We ran r2SCAN+rVV10 with HSE06 band edges on the SnSe (100) (Pnma)/cubic GeTe (110) interface and found that its VBM of SnSe relative to GeTe is -0.247 eV and its CBM of SnSe relative to GeTe is 0.454 eV. We ran r2SCAN+rVV10 with HSE06 band edges on the rhombohedral Sr3P2O8 (01-12)/monoclinic TaON (100) interface and found that its VBM of Sr3P2O8 relative to TaON is -0.276 eV and its CBM of Sr3P2O8 relative to TaON is 4.18 eV. When the tetragonal MgF2 (101)/trigonal Mg3Sb2 (10-11) interface is calculated with r2SCAN+rVV10 with HSE06 band edges, the VBM of MgF2 relative to Mg3Sb2 is -7.41 eV and the CBM of MgF2 relative to Mg3Sb2 is 1.71 eV. When the cubic CdS (110)/trigonal Mg3Sb2 (01-11) interface, lattice match 3 is calculated with r2SCAN+rVV10 with HSE06 band edges, the VBM of CdS relative to Mg3Sb2 is -1.42 eV and the CBM of CdS relative to Mg3Sb2 is 0.170 eV. We ran r2SCAN+rVV10 with HSE06 band edges on the monoclinic BaBiO3 (111)/chalcopyrite AgAlTe2 (110) interface and found that its VBM of BaBiO3 relative to AgAlTe2 is -0.247 eV and its CBM of BaBiO3 relative to AgAlTe2 is -1.62 eV. We ran r2SCAN+rVV10 with HSE06 band edges on the tetragonal CdAs2 (100)/monoclinic Y2SiO5 (11-1) interface and found that its VBM of CdAs2 relative to Y2SiO5 is 3.37 eV and its CBM of CdAs2 relative to Y2SiO5 is -2.28 eV. When P-4m2 HgCdTe2(100) [zincblende (110)] on P-43m Cu3TaTe4(110) is calculated with r2SCAN+rVV10 with HSE06 band edges, the VBM of HgCdTe2 relative to Cu3TaTe4 is -0.0574 eV and the CBM of HgCdTe2 relative to Cu3TaTe4 is -1.26 eV. We ran r2SCAN+rVV10 with HSE06 band edges on the orthorhombic perovskite YScO3 (100)/cubic LaN (100) interface and found that its VBM of YScO3 relative to LaN is -3.02 eV and its CBM of YScO3 relative to LaN is 2.64 eV. We ran r2SCAN+rVV10 with HSE06 band edges on Cmcm CsCuO(110) on R-3m La2GeI2(0001) and found that its VBM of CsCuO relative to La2GeI2 is 0.109 eV and its CBM of CsCuO relative to La2GeI2 is 1.66 eV. When the layered LiNbO2 (0001)/orthorhombic P2O5 (100) interface is calculated with r2SCAN+rVV10 with HSE06 band edges, the VBM of LiNbO2 relative to P2O5 is 7.40 eV and the CBM of LiNbO2 relative to P2O5 is 2.15 eV. We ran r2SCAN+rVV10 with HSE06 band edges on the SnSe (010) (Cmcm)/cubic InP (110) interface, lattice match 2 and found that its VBM of SnSe relative to InP is 0.719 eV and its CBM of SnSe relative to InP is -0.174 eV. When the tetragonal Ba2SnO4 (001)/zircon-type CaCrO4 (101) interface is calculated with r2SCAN+rVV10 with HSE06 band edges, the VBM of Ba2SnO4 relative to CaCrO4 is 1.36 eV and the CBM of Ba2SnO4 relative to CaCrO4 is 2.22 eV.